According to TASK, a Si3≡C• dangling bond near the SiO2/4H-SiC polar-face interfaces, model 4 (0.9 Å into the 4H-SiC from interface 2, the C face, (000-1), of 4H-SiC against SiO2) (remark: one site in one model; shallow levels aren't counted) has a stable charge state at the VBM of 4H-SiC of 0.00 e and a most stable charge state when E_F lies at the CBM of 4H-SiC of -1 e.